We ran RPBE on the asymmetric 48.2° grain boundary (5 -7 1)/(-1 -1 1) (Σ15) in fluorite NiSi2 (remark: not checked against measurements) and found that its grain boundary energy (γgb) is 0.81 J/m2.
We ran RPBE on the fcc Rh symmetric tilt GB (Σ = 25, GB plane (534), tilt axis [11-2]) (remark: the same calculation in r2SCAN missed its lab check) and found that its GBE (grain boundary energy) is 1.193 J/m2.